According to r²SCAN+rVV10 and r²SCAN, SrSn3S4 [#6] has an elastic tensor component C46 of 0.4 GPa.
At the r²SCAN+U and HSE06 level, CaLa3Co2O8 [#8] shows an elastic tensor component C46 of 1.8 GPa.